AgCu3 (P4/mmm); DFT (LDA); mean density of states in a window of roughly ±0.2 eV centred on E_F 0.288 states/eV per atom
TiCuAl (No. 187); hybrid DFT (HSE06); mean density of states in a window of roughly ±0.2 eV centred on E_F 0.496 states/eV per atom; Fermi-surface average of v_F 4.239 10⁵ m/s
FePt3 (No. 194); DFT (r2SCAN); mean density of states in a window of roughly ±0.2 eV centred on E_F 0.601 states/eV per atom; spin polarisation near the Fermi level -20.11 %; largest local spin magnetic moment μ_spin 3.567 μ_B; vs expt.: FePt3 (Pm-3m): ordered moment = 3.3 μB (for Fe)
Ti2WB2 (P4/mbm), (100) surface, 12.0 Å film; DFT (LDA); mean density of states in a window of roughly ±0.2 eV centred on E_F 0.604 states/eV per atom
BaPt2CuGa4 (10-10) (No. 166), 4.9 Å thick film; hybrid DFT (HSE06) (remark: doubtful); mean density of states in a window of roughly ±0.2 eV centred on E_F 0.320 states/eV per atom
Hf5Ru4Ni (No. 123); GAM; mean density of states in a window of roughly ±0.2 eV centred on E_F 0.594 states/eV per atom
V3CrMn (Cmcm); hybrid DFT (HSE06); mean density of states in a window of roughly ±0.2 eV centred on E_F 0.484 states/eV per atom
SrIrIn2 (0 0 1) (No. 63), 16.1 Å thick film; DFT (PBEsol); mean density of states in a window of roughly ±0.2 eV centred on E_F 0.529 states/eV per atom
TaCo4Ga3 (I4/mmm), (100) surface, 6.1 Å film; hybrid DFT (HSE06); mean density of states in a window of roughly ±0.2 eV centred on E_F 0.341 states/eV per atom; spin polarisation near the Fermi level 2.05 %; largest local spin magnetic moment μ_spin 1.699 μ_B
HfNbIn (1 1 0) (No. 107), 22.6 Å thick film; r2SCAN+D3(BJ); mean density of states in a window of roughly ±0.2 eV centred on E_F 1.157 states/eV per atom
SnTe3 (1 1 0) (No. 123), 15.7 Å thick film; DFT (LDA) (remark: doubtful); mean density of states in a window of roughly ±0.2 eV centred on E_F 0.352 states/eV per atom
HfCo2Al5 (1 0 0) (No. 139), 9.8 Å thick film; DFT (PBEsol); mean density of states in a window of roughly ±0.2 eV centred on E_F 0.668 states/eV per atom
MgIr2 (P63/mmc), (10-10) surface, 8.9 Å film; optPBE-vdW; mean density of states in a window of roughly ±0.2 eV centred on E_F 0.769 states/eV per atom
ZrAg4 (1 1 0) (No. 87), 9.2 Å thick film; DFT (LDA); mean density of states in a window of roughly ±0.2 eV centred on E_F 0.610 states/eV per atom
BaAg2Al2 (P4/nmm), (100) surface, 6.9 Å film; DFT (r2SCAN); mean density of states in a window of roughly ±0.2 eV centred on E_F 0.613 states/eV per atom
MnCoPt2Ni2 (No. 10); r2SCAN+rVV10; mean density of states in a window of roughly ±0.2 eV centred on E_F 0.653 states/eV per atom; spin polarisation near the Fermi level -44.48 %; largest local spin magnetic moment μ_spin 3.811 μ_B
Ta2Co2Al (1 0 0) (No. 127), 13.6 Å thick film; OFR2; mean density of states in a window of roughly ±0.2 eV centred on E_F 0.757 states/eV per atom
Pd3S (Cmcm), (100) surface, 7.3 Å film; r2SCAN+SOC; mean density of states in a window of roughly ±0.2 eV centred on E_F 0.473 states/eV per atom
Nb2VWC3 (11-20) (No. 160), 6.1 Å thick film; DFT (r2SCAN); mean density of states in a window of roughly ±0.2 eV centred on E_F 0.510 states/eV per atom
DyAl2Si2 (P-3m1); HISS (remark: not the ground state); mean density of states in a window of roughly ±0.2 eV centred on E_F 0.273 states/eV per atom; spin polarisation near the Fermi level 14.63 %; largest local spin magnetic moment μ_spin 5.068 μ_B
YAu2Ga2 (No. 129); DFT (PBEsol); mean density of states in a window of roughly ±0.2 eV centred on E_F 0.481 states/eV per atom
Zr2TaRh (No. 123); DFT (r2SCAN); mean density of states in a window of roughly ±0.2 eV centred on E_F 0.783 states/eV per atom; Fermi-surface average of v_F 3.878 10⁵ m/s
LaGa3 (No. 12); DFT (PBEsol); mean density of states in a window of roughly ±0.2 eV centred on E_F 0.237 states/eV per atom; polycrystalline shear modulus in the Voigt-Reuss-Hill approximation 51.45 GPa; Young's modulus E in the Hill approximation 125.6 GPa; polycrystalline Poisson's ratio ν (Hill average) 0.221; longitudinal wave velocity of the polycrystalline aggregate 4.556 km/s; transverse wave speed c_T in a polycrystalline solid 2.727 km/s
TiZrTaSe6 (No. 146); vdW-DF-cx; mean density of states in a window of roughly ±0.2 eV centred on E_F 0.437 states/eV per atom